DFT results

Task: estimate the DFT (PBEsol) result for B2 TiFe (remark: without LO-TO splitting).
Answer: highest-frequency Γ mode without LO–TO splitting 252 1/cm

Task: estimate the PET-OMat-S (machine-learned potential) result for TiSiC$_2$ (space group #186) (remark: without LO-TO splitting).
Answer: highest-frequency Γ mode without LO–TO splitting 765 1/cm